DFT results

Ti2VO5 (C2/c), start: r²SCAN+U
functional: DFT (r2SCAN+U)
starting DFT+U (r2SCAN+U) gap for G0W0: 0.52 eV